{"compound": "ZrO2(-111) (monoclinic, fluorinated surface, 18.0 F/nm²)", "system": "reaction Zr* + 4 F* + 4 H2(g) → Zr vacancy + ZrH4(g) + 4 HF(g) at a top Zr atom (originally bonded to already come out onto the surface, 6.4 Å from its site, and has 6 F), on a reconstructed surface, cell area 1.33 nm²", "method": "r2SCAN+rVV10", "remark": "this method missed its lab check on which materials etch; the surface has many rebuilt forms, and lower ones may exist; the surface is metastable, as it has a lower form", "overall reaction energy per atom removed [eV]": 12.22}
{"compound": "α-AlF3(01-12) with one extra AlF3 formula unit", "system": "reaction Al* + 3 F* + 2 SiI4(g) → AlFI2(g) + 2 SiFI3(g) at the added Al atom (originally bonded to 5 F), cell area 1.92 nm²", "method": "RPBE//r2SCAN+rVV10", "remark": "r2SCAN+rVV10 missed its lab check on which materials etch", "overall reaction energy per atom removed [eV]": 1.40}
{"compound": "bulk ZrF4", "space_group": "C2/c", "system": "etch reaction ZrF4(s) + 4 HCOOH(g) → Zr(HCOO)4(g) + 4 HF(g)", "method": "ωB97M-V//r2SCAN+rVV10", "remark": "only r2SCAN+rVV10 has a lab check's verdict", "overall reaction energy per atom removed [eV]": 3.31}
{"compound": "Co(0001) with an adatom", "system": "reaction Co* + HCOOH(g) → Co(HCOO)(g) + 0.5 H2(g) at the added Co atom (originally bonded to 3 Co), 1.31 nm² cell", "method": "rev-vdW-DF2//r2SCAN+rVV10", "remark": "not checked against measurements", "overall reaction energy per atom removed [eV]": 2.84}
{"compound": "fluorinated α-Al2O3(0001), with 15.3 F per nm²", "system": "reaction Al* + 3 F* + 3 Ga(NMe2)3(g) → Al vacancy + Al(NMe2)3(g) + 3 GaF(NMe2)2(g) at a top Al atom (originally bonded to 3 O and 3 F), 1.37 nm² cell", "method": "ωB97M-V//r2SCAN+rVV10", "remark": "r2SCAN+rVV10 missed its lab check on which materials etch; the last uptake includes an O atom's return to its site", "overall reaction energy per atom removed [eV]": 5.66}
{"compound": "bare bixbyite In2O3(111)", "system": "reaction In* + 3 HCl(g) + pyridine(g) → In vacancy holding 3 H + InCl3(py)(g) (py = pyridine) at a top In atom (originally bonded to 5 O), 1.78 nm² cell", "method": "r2SCAN+rVV10", "remark": "not checked against measurements; the last uptake includes an O atom's return to its site", "overall reaction energy per atom removed [eV]": -2.79}
{"compound": "(10-14) NiCl2", "system": "reaction Ni* + 2 Cl* + NMe3(g) → Ni vacancy + NiCl2(NMe3)(g) at a top Ni atom (originally bonded to 5 Cl), cell area 1.44 nm²", "method": "RPBE//r2SCAN+rVV10", "remark": "not checked against measurements", "overall reaction energy per atom removed [eV]": 0.62}
{"compound": "crystalline ScF3", "space_group": "Pm-3m", "system": "etch reaction ScF3(s) + HI(g) → ScF2I(g) + HF(g)", "method": "r2SCAN+rVV10", "overall reaction energy per atom removed [eV]": 3.92}